Crystal; Symmetry; System; Functional; Surface energy σ [J m-2]
V₂Nb₂CN₃ (010); Cm; 7.6 Å film; PET-MAD-S 1.6 (machine-learned potential); 2.63